- ordered Mg₀.₅Zn₀.₅O [Pmc2₁], B interstitial, an ordered alloy, in the growth that favours it most, with chemical potentials relative to the elements of -2.01 eV for B: r2SCAN with HSE06 band edges (remark: a lower state may be missing; the host itself is unstable; the chemical potentials are unsure; an unsure finite-size correction; not checked against measurements) formation energy at the VBM for charge state +3 -4.04 eV, energy of defect formation with the Fermi level at the gap centre 1.76 eV
- ferroelectric orthorhombic HfO₂, W substituting for Hf, net spin 2 μB at charge -2 and 1 μB at charge -3: HSE06 hybrid DFT (remark: one charge is never the lowest (negative U)) mass-weighted displacement ΔQ between charge states -2 and -3 7.38 amu^½ Å, largest atom displacement on changing charge state, -2/-3 0.38 Å
- V_O in a-In-Ga-Zn-O (In:Ga:Zn = 4:1:1), 174-atom sample no. 1: r2SCAN + transition-state theory (remark: a learned potential made the glass; not checked against measurements) log10 of the Arrhenius prefactor of the diffusivity in cm²/s for charge +2 between 100 and 400 °C -1.3
- hafnon (HfSiO₄), Brᵢ migration, path: the lowest for long-range travel along one line, charge +1: HSE06 hybrid DFT (remark: a rival form or path lies close; not checked against measurements) migration volume (positive if pressure raises the barrier) 3.6 Å3, rate of change of the diffusion barrier with equibiaxial tensile strain in the (001) plane -134 meV/%, minimum strain derivative of the migration barrier over orientations, uniaxial stress along [100] (tensile strain positive) -202 meV/%, highest change in migration barrier per unit tensile strain over all orientations, uniaxial stress along [100] 75 meV/%
- rutile TiO₂ [P4₂/mnm], Hg substituting for Ti, charge -1, spin 1/2, about Ci symmetry, nucleus: O with 3 Ti at 1.93 to 1.99 Å, 4.59 Å from the atom with the most spin, mean of 4 alike: HSE06 hybrid DFT (remark: this charge is never the stable one) principal component of A(¹⁷O) with the smallest absolute value 0.08 MHz, ¹⁷O HFC principal value Aii (second largest in magnitude) 0.19 MHz, principal component of A(¹⁷O) with the largest absolute value -6.13 MHz, core contribution to the ¹⁷O Fermi contact term 1.74 MHz
- hexagonal AlN (P63mc) with O substituting for 2.78% of the N atoms (1.3×10²¹ cm⁻³), periodic array of neutral dopants, at the undoped r2SCAN lattice, no spin-orbit coupling: HSE06 on r2SCAN geometries (remark: this method missed its lab check; the sampled k-points may miss some valleys) blue shift of the absorption edge of the undoped host at the same electron concentration in jellium 0.875 eV, optical effective mass m*_opt of the dopant-free host with as many extra electrons and a uniform neutralizing background 0.472 m0, unscreened plasma energy Ep of the undoped host with an equal conduction-electron density on a uniform positive background 1.97 eV
- amorphous In-Ga mixed oxide with a molar In-to-Ga ratio of 3:1, O atom (bonded to 3 In and 1 Ga at 2.04 to 2.29 Å), defect-free, quenched sample 7: HSE06 on r2SCAN geometries (remark: such values missed their lab check; a learned potential made the glass) ¹⁷O QCC (C_Q) 3.79 MHz
- MoCp2Cl2 adsorbed on Mo(110) precovered with 6.8 Cl per nm², 1.75 nm² cell: rev-vdW-DF2 (remark: this method missed its lab check on clean surfaces; an adsorbed state may be short-lived) adsorption energy, with more negative values meaning stronger binding -1.47 eV
- Rh [Fm-3m], step edge parallel to [1-10] between (110) terraces, unreconstructed, one layer high: LDA on rescaled PBEsol geometries (remark: the same calculation in r2SCAN+rVV10 missed its lab check; not converged with the slab's thickness or the k-mesh) line energy of an isolated step (extrapolated from terraces 5.7 to 13.2 Å wide) -0.9 meV/Å
- titanium nitride Ti₂N [P4₂/mnm], anti-rutile-type structure, in shear on (010) along [001], other stresses relaxed: r2SCAN meta-GGA τ_true at shear strain γ = 18.4% 21.9 GPa, τ_true at shear strain γ = 19.2% 20.6 GPa, τ_true at shear strain γ = 21% 19.6 GPa
- the gas-phase ligand exchange Si(CH3)4 + GeH4 → SiH(CH3)3 + GeH3CH3: transition-state theory with Eckart tunneling on r2SCAN-D4//ωB97X-D3(BJ) (remark: not checked against measurements) log₁₀ of the rate coefficient in cm³ molecule⁻¹ s⁻¹ at 100 °C in the high-pressure limit -59.3, log₁₀ of the rate coefficient in cm³ molecule⁻¹ s⁻¹ at 200 °C in the high-pressure limit -49.5, log₁₀ of the rate coefficient in cm³ molecule⁻¹ s⁻¹ at 300 °C in the high-pressure limit -43.1, log₁₀ of the rate coefficient in cm³ molecule⁻¹ s⁻¹ at 400 °C in the high-pressure limit -38.5
- amorphous indium gallium zinc oxide with an atomic ratio of In:Ga:Zn = 1:2:1, O atom (bonded to 2 Ga and 1 Zn; 3.68 Å from the defect) at an O vacancy holding two H (charge +2; as one H on metal and a hydroxyl; the missing O was bonded to 1 In, 1 Ga and 1 Zn; nearest metals Zn at 1.9 Å, Ga at 2.1 Å, In at 2.9 Å, Ga at 3.3 Å and Ga at 3.3 Å): LAK on r2SCAN geometries (remark: such values missed their lab check; a learned potential made the glass) ¹⁷O QCC (C_Q) 5.12 MHz
- cuprite Cu₂O, Cl substituting for O, net spin 0 μB at charge +1 and 1 μB at charge 0: DD-r2SCAN (remark: it has rearranged away from the named sites; one charge is never the lowest (negative U); one vibration describes it poorly; from an extrapolated curve; such values missed their lab check) Huang–Rhys factor in charge state 0, starting from the geometry of charge state +1 74
- SiBrI(ads) → SiI(ads) + Br(ads) on HfSi(210) (Si termination, b < c < a setting): r2SCAN+rVV10//rev-vdW-DF2 (remark: not checked against measurements) surface reaction energy ΔE, each adsorbate in its own cell -0.22 eV
- diamond(111), with one H on each top C atom, after replacing 9.1 H per nm² by Cl, reaction H(surface) + 1/2 Cl2(g) → Cl(surface) + 1/2 H2(g), 0.88 nm² cell: r2SCAN+rVV10 (remark: this method missed its lab check on metals) coverage-averaged reaction energy, 0 → this coverage 0.31 eV
- reaction Ni(CH2CHCH2)(Cp)* → Ni(Cp)* + CH2CHCH2* on Si-terminated NiSi2(111) precovered with 7.8 Cl per nm², 1.15 nm² cell: RPBE//rev-vdW-DF2 (remark: the surface itself rearranges; the layer rearranges into a higher form than its reference, and a lower one may exist) forward activation barrier from the adsorbed reactant 2.79 eV, apparent activation barrier, referenced to the gas-phase reactant 2.77 eV
- β-Ga₂O₃, Li substituting for Ga neighboring N substituting for O, charge +1, spin 1, on the Ga site with 4 O at a mean 1.84 Å and the O site with 3 Ga at a mean 1.91 Å, about C1 symmetry, nucleus: Ga with 5 O at 1.92 to 2.04 Å and 1 N at 2.20 Å, 2.2 Å from the atom with the most spin: r2SCAN on HSE06 geometries (remark: the isotropic part lacks core polarization; in a test radical the isotropic part was over 25% off the all-electron value) ⁶⁹Ga isotropic hyperfine coupling 43.1 MHz, b(⁶⁹Ga) (axial hf term, A∥ = a + 2b) 8.01 MHz
- formation of GeH₂F₂ and SiH₄ from HF and GeH₂F(SiH₃) in aqueous solution, undissociated molecules at 1 mol/L in pure water, no explicit solvent: r2SCAN-D4/SMD//B3LYP-D4 (remark: checked against only a few measurements; the continuum hydrates HF too weakly) Gibbs free energy change for the reaction at 25 °C -58.2 kJ mol⁻¹
- gaseous WOI, name: iodooxotungsten: G0W0@ωB97X-D3(BJ)//ωB97X-D3(BJ) (remark: not checked against measurements) binding energy of the occupied level numbered 13 from the HOMO, degenerate sets counted once 28.5 eV
- otherwise H-covered Si(110), band of the bend of SiH bonded to three Si (8 modes per cell) beside the reacting site before the step SnCl4(g) → SnCl3* + Cl* (at two bonded surface atoms (bare Si and bare Si)), 1.3 nm² cell: GGA-PBEsol (remark: not checked against measurements) IIR per cell (E ⊥ surface) 3.4 km/mol
- pseudomorphic Si0.5Ge0.5 on Si(001), Si atom (bonded to 3 Si at 2.33 to 2.35 Å and 1 Ge at 2.38 Å; 3.0 Å from the defect's centre; 0.7 Å into the Si0.5Ge0.5 from the interface) at interstitial H (charge +1; at the interface) in a stack: HSE06 ΔSCF (remark: atoms' shifts narrowly missed their lab check; one small model of the interface; the frozen core made Si's shifts 12% too large in test molecules) ΔBE (Si 2p, same atom, with defect minus without) 0.34 eV
- SiH₂Cl₂(ads) → SiHCl₂(ads) + H(ads) on Mo₃Si(110) (Si termination, I precoverage 5.9 nm⁻²), 1.35 nm² cell: rev-vdW-DF2 (remark: this method missed its lab check on clean surfaces' barriers; it binds differently on the clean surface) change in apparent activation energy relative to the clean surface, both measured from the gas phase 2.19 eV
- molybdenum nitride MoN [Pnma], vacancy-mediated Fe diffusion, on Mo's site, paired with a vacancy of Mo, axes b < c < a: r2SCAN meta-GGA Bader atomic charge of iron in the transition-state configuration 1.03 e, m_Fe at the TS 2.79 μ_B, relaxation volume at the saddle point -3.4 Å3, nearest iron-nitrogen distance at the transition state 2.03 Å, nearest iron-molybdenum distance at the transition state 2.46 Å
- amorphous MgSiO₃ network, one H2O molecule, at one cell's bottleneck, in a ring of 2 Mg, 5 Si and 7 O atoms, centred 1.65 Å from the nearest atom of the undisturbed glass, closest contact H to O 1.65 Å: transition-state theory on r2SCAN+rVV10 (remark: not checked against measurements; a learned potential made the glass; may hold only below about 10^-10 Pa; for the intact gas, which may also react with the glass; a lower path may be missing; uncertain by an order of magnitude or more; a real film may be far more permeable) log_10 of the 25 °C dilute-gas permeability through that cell, expressed in mol s⁻¹ m⁻¹ Pa⁻¹ -26.4